Simulation summary

With r²SCAN, we obtain for Y2FeGa6 [Fm-3m] a magnetic moment of 0.23 μB per atom.
Calculations on Pd4Pt4Mg [I4/mmm] with EAM (force field) yield an elastic constant C44 of 73.42 GPa, a Poisson's ratio (Hill average) of 0.381, a longitudinal speed of sound in a polycrystal of 4.135 km/s, a transverse speed of sound in a polycrystal of 1.813 km/s and an elastic Debye temperature of 246.0 K.